SCAN predicts that CsMnBr₃ (cesium manganese bromide) in P6₃/mmc has a formation energy of -1.57 eV per atom. DFT-PBE gives orthorhombic perovskite neodymium scandate a formation energy of -3.47 eV per atom. HSEsol predicts that Sr₃Cr₂O₈ in R-3m has a formation energy of -2.52 eV per atom. OFR2 predicts that NaSmP2S6 in P21/c has a formation energy of -1.00 eV per atom. r2SCANh gives KAg₁₁V₄O₁₆ in Pbca a formation energy of -1.36 eV per atom. Measurements on Ti5Si3 (P63/mcm) find a formation enthalpy of -138.4 kcal/mol (298 K). vdW-DF2 gives Mn5Si3-type pentatitanium trisilicide a formation energy of -0.53 eV per atom. When CaCO3 (R-3c) is measured, the formation enthalpy is -1206.9 kJ/mol, or -2.5017 eV/atom (limestone (calcite), 298.15 K). vdW-DF3-opt2 gives calcite calcium carbonate in R-3c a formation energy of -2.43 eV per atom. DFT-HSE06 predicts that MnPd in Pm-3m has a formation energy of -0.72 eV per atom. Experiment gives Cr23C6 (Fm-3m) a formation enthalpy of -328.4 kJ/mol (cubic, 298 K). r2SCAN+rVV10 gives Cr₂₃C₆ in Fm-3m a formation energy of 0.07 eV per atom. In the lab, NiFe2O4 (trevorite, Fd-3m) shows a formation enthalpy of -1070.5 kJ/mol (298 K). DFT-r2SCAN predicts that inverse spinel NiFe2O4 in Imma has a formation energy of -1.58 eV per atom. In the lab, NbN (phase not stated) shows a formation enthalpy of -235.1 kJ/mol (298 K). revPBE+D3 gives rock-salt niobium nitride a formation energy of -1.07 eV per atom. r2SCAN+rVV10 gives Cd₄As₂I₃ in Pa-3 a formation energy of -0.45 eV per atom.